First-principles data

Task: estimate the HSE06 hybrid DFT result for Mg-site Ti next to the O vacancy in MgO (magnesium oxide) (Fm-3m, no. 225) (charge -1, spin 3/2, about C4v symmetry, nucleus: Mg with 5 O at 2.12 to 2.13 Å, 3.92 Å from the atom with the most spin) (remark: the isotropic part lacks core polarization).
Answer: principal ²⁵Mg hyperfine value (smallest in size) 5.17 MHz, principal ²⁵Mg hyperfine value (middle in size) 5.17 MHz and principal ²⁵Mg hyperfine value (largest in size) 5.70 MHz

Q: What does HSE06 hybrid DFT give for Mg on B's site next to a vacancy of B in BN (F-43m) (charge -1, spin 1/2, about C1 symmetry, nucleus: Mg with 4 N at 1.86 to 1.97 Å, part of the defect, 2.81 Å from the atom with the most spin) (remark: the ground state is unsure; the isotropic part lacks core polarization)?
A: The principal ²⁵Mg hyperfine value (smallest in size) is 0.12 MHz, the principal ²⁵Mg hyperfine value (middle in size) is -0.18 MHz and the principal ²⁵Mg hyperfine value (largest in size) is 0.23 MHz.